Q: What does HSE06 hybrid DFT give for a P vacancy near the interface of Al2O3 on In-terminated InP(001) (8.0 Å into the InP from interface 1, the upper cation-terminated (001) face of InP against Al2O3, at a site bonded to 4 In) (remark: one site in one model)?
A: The net spin moment, q = +1 is 0.00 μ_B and the closest In–In distance across the vacancy at charge +1 is 3.41 Å.